First-principles data

[r²SCAN+rVV10] yttrium bismuth telluride Y₃Bi₂Te (Immm): states at the Fermi level = 0.32 per eV per atom
[DFT (r2SCAN)] Ce3Ir2Cu2Si4 (Immm): states at the Fermi level = 0.74 per eV per atom
[DFT (r2SCAN)] copper gallium silicide Cu₁₄GaSi (Amm2): states at the Fermi level = 0.32 per eV per atom
[DFT (r2SCAN)] SrPdGa11 (C2/m): states at the Fermi level = 0.30 per eV per atom
[DFT (r2SCAN)] Sc₆SeS₅ (C2/m): states at the Fermi level = 0.47 per eV per atom
[DFT (r2SCAN)] intermetallic Mg₅Rh₂ (P6₃/mmc): states at the Fermi level = 0.34 per eV per atom
[DFT (r2SCAN)] VTi₃C₂As₂ (P3m1): states at the Fermi level = 0.59 per eV per atom
[DFT (r2SCAN)] Hf2TaZn (P4/mmm): states at the Fermi level = 0.94 per eV per atom
[r²SCAN+rVV10] intermetallic BaCa₃Ni₂ (C2/m): states at the Fermi level = 0.68 per eV per atom
[DFT (r2SCAN)] yttrium nickel germanide Y₃Ni₃Ge (C2/m): states at the Fermi level = 0.68 per eV per atom
[DFT (r2SCAN)] intermetallic Mg₈RhSn₂ (Immm): states at the Fermi level = 0.33 per eV per atom
[DFT (r2SCAN)] intermetallic MgNbRh₂ (I4/mmm): states at the Fermi level = 0.36 per eV per atom
[r²SCAN+rVV10] Ni5Ga2Te4 (P-3m1): states at the Fermi level = 0.50 per eV per atom
[DFT (r2SCAN)] intermetallic FeNi₃Zn (C2/m): states at the Fermi level = 0.59 per eV per atom
[DFT (r2SCAN)] Mg2Ni6B (Fm-3m): states at the Fermi level = 0.78 per eV per atom
[DFT (r2SCAN)] intermetallic MgPtAg (C2/m): states at the Fermi level = 0.28 per eV per atom